{"formula": "trigonal B2AlP2As", "sg": "P3m1, trigonal", "xc": "PBE+D3", "calculated band-gap energy [eV]": 0.61}
{"formula": "orthorhombic PbBaPBr", "sg": "Pmm2, orthorhombic", "xc": "hybrid DFT (HSE06)", "calculated band-gap energy [eV]": 0.71}
{"formula": "tetragonal Ti2SrGeO6", "sg": "P4/mmm, tetragonal", "case": "at 4 GPa", "xc": "B3LYP", "calculated band-gap energy [eV]": 3.75}
{"formula": "trigonal ordered In1.5Al0.5NP", "sg": "P3m1, trigonal", "case": "on the lattice of Ga3AlN2P2", "xc": "RPBE", "calculated band-gap energy [eV]": 0.00}
{"formula": "trigonal ordered CdS0.125Se0.5Te0.375", "sg": "P3m1, trigonal", "xc": "DFT (LDA)", "calculated band-gap energy [eV]": 0.00}
{"formula": "tetragonal TiPbO3", "xc": "GW (G0W0 from PBE)", "calculated band-gap energy [eV]": 3.24}
{"formula": "rhombohedral ordered In0.4Al0.6P0.4As0.6", "sg": "R3m, rhombohedral", "xc": "HSE06+D3(BJ)", "calculated band-gap energy [eV]": 1.61}
{"formula": "SiGe", "sg": "Imm2", "xc": "GFN1-xTB (tight binding)", "calculated band-gap energy [eV]": 0.27, "experiment": "Si0.5Ge0.5 (alloy, amorphous): optical gap 1.45 eV (film, hydrogenated a-Si,Ge:H, about 50 at.% Ge, glow discharge, Tauc plot)"}
{"formula": "rhombohedral PbGaAu2Li4", "sg": "R3m, rhombohedral", "case": "-3% biaxial strain in the (10-10) plane, other dimensions held", "xc": "DFT-PBEsol", "calculated band-gap energy [eV]": 0.00}
{"formula": "Co2ZrSi2", "sg": "I4/mmm", "case": "+1.5% biaxial strain in the (001) plane", "xc": "DFT-PBEsol", "calculated band-gap energy [eV]": 0.00}
{"formula": "tetragonal Li2HCl", "sg": "P4/mbm, tetragonal", "xc": "HSE06@PBE", "calculated band-gap energy [eV]": 3.81}
{"formula": "monoclinic ZnCd5SSe5", "sg": "Pm, monoclinic", "case": "+2.4% uniaxial strain along [010]", "xc": "DFT-PBE", "calculated band-gap energy [eV]": 0.50}
{"formula": "SnSb2Te4", "case": "sheet, -1.2% biaxial strain in its plane", "xc": "DFT-PBE", "calculated band-gap energy [eV]": 0.65}
{"formula": "monoclinic SbGa7PAs7", "sg": "Cm, monoclinic", "xc": "DFT-PBE", "calculated band-gap energy [eV]": 0.00}
{"formula": "orthorhombic GaB3N2As2", "sg": "Pmm2, orthorhombic", "case": "at 4 GPa", "xc": "DFT (LDA)", "calculated band-gap energy [eV]": 0.24}
{"formula": "WMo3S3Te5", "sg": "Cm", "xc": "rVV10", "calculated band-gap energy [eV]": 0.41}